Zr3CuAl3Ge2 (P-62m)
functional: r²SCAN
density of states within about 0.4 eV of the Fermi level: 0.331 states/eV per atom

Ca3Zn (Pnma)
functional: r²SCAN
density of states within about 0.4 eV of the Fermi level: 0.969 states/eV per atom

hexagonal strontium nickel copper arsenide (Sr2NiCuAs2) (P-6m2)
functional: SG4
remark: doubtful
density of states within about 0.4 eV of the Fermi level: 0.398 states/eV per atom

Fe5CoRh2 (I4/mmm)
functional: HSE06
density of states within about 0.4 eV of the Fermi level: 0.175 states/eV per atom
spin polarisation near the Fermi level: -3.95 %
largest spin moment on one atom: 3.372 μB

tetragonal tantalum nitride (Ta4N5) (I4/m), arsenic replacing nitrogen (AsN) (4-fold site), 1 in 20
functional: optPBE-vdW
density of states within about 0.4 eV of the Fermi level: 0.287 states/eV per atom

orthorhombic barium gold gallium germanide (BaAu2GaGe) (Cmme), tin replacing gallium (SnGa), 1 in 6
functional: r²SCAN
density of states within about 0.4 eV of the Fermi level: 0.454 states/eV per atom

CuAl2-type iron digermanide, gold replacing iron (AuFe), 1 in 8
functional: r²SCAN
density of states within about 0.4 eV of the Fermi level: 0.419 states/eV per atom
spin polarisation near the Fermi level: -10.67 %
net spin moment of the cell: 11.43 μB
largest spin moment on one atom: 2.334 μB

platinum tantalum selenide (PtTa2Se6), tin replacing tantalum (SnTa) in a sheet, 1 in 6
functional: r2SCAN-L
density of states within about 0.4 eV of the Fermi level: 0.255 states/eV per atom

orthorhombic silver germanide (Ag25Ge2) (Immm), close pair
functional: GGA-PBEsol
remark: doubtful
density of states within about 0.4 eV of the Fermi level: 0.237 states/eV per atom
interaction energy of the pair (negative for attraction): -0.057 eV

AuSnSb2 (I-42d), neutral O interstitial, 32-atom cell
functional: mBEEF
density of states within about 0.4 eV of the Fermi level: 0.407 states/eV per atom

hexagonal TaMoRu3Pt3 intermetallic (P-6m2), cobalt replacing platinum (CoPt), 1 in 9
functional: r²SCAN
density of states within about 0.4 eV of the Fermi level: 0.611 states/eV per atom

Sc2C (P-3m1), Sb substituting for Sc, 1 in 18
functional: TM
density of states within about 0.4 eV of the Fermi level: 0.757 states/eV per atom

NiB (Cmcm)
functional: optB88-vdW
density of states within about 0.4 eV of the Fermi level: 0.317 states/eV per atom

Ba2AuIn3Al4 (P-4m2), neutral N interstitial, 30-atom cell
functional: HSE06
density of states within about 0.4 eV of the Fermi level: 0.291 states/eV per atom

triclinic CHf3N3Zr3 (P1)
functional: r2SCAN+SOC
density of states within about 0.4 eV of the Fermi level: 0.511 states/eV per atom

TaNbMo2Se8 (Cm)
functional: LDA
density of states within about 0.4 eV of the Fermi level: 0.569 states/eV per atom

monoclinic La3Ni4InGa intermetallic (Cm)
functional: GGA-PBEsol
remark: doubtful: the average over energy may be far from the value at the Fermi level itself, and can even change the other way
density of states within about 0.4 eV of the Fermi level: 0.789 states/eV per atom

Rb2Mo3As3 (P-6m2), neutral Mo-on-As antisite (site 1 of 2), 32-atom cell
functional: r2SCAN+rVV10
density of states within about 0.4 eV of the Fermi level: 0.421 states/eV per atom

trigonal titanium bismuth gallium nitride (Ti15BiGa8N8) (P3m1)
functional: GGA-PBEsol
density of states within about 0.4 eV of the Fermi level: 0.467 states/eV per atom

cubic RuCuAl2 intermetallic (Fm-3m), cadmium replacing aluminum (CdAl), 1 in 16
functional: r²SCAN
density of states within about 0.4 eV of the Fermi level: 0.407 states/eV per atom

monoclinic Sc3Zr intermetallic (C2/m), titanium replacing scandium (TiSc) (site 1 of 3), 1 in 24
functional: HSE06
density of states within about 0.4 eV of the Fermi level: 1.144 states/eV per atom

trigonal hafnium zirconium tantalum selenide (Hf2Zr2TaSe10) (P-3m1)
functional: r2SCAN+SOC
density of states within about 0.4 eV of the Fermi level: 0.213 states/eV per atom

orthorhombic Au6MgCu7 intermetallic (Amm2)
functional: HSE06
density of states within about 0.4 eV of the Fermi level: 0.242 states/eV per atom

PdPtSTe3, copper replacing platinum (CuPt) in a sheet, 1 in 4
functional: LDA
density of states within about 0.4 eV of the Fermi level: 0.438 states/eV per atom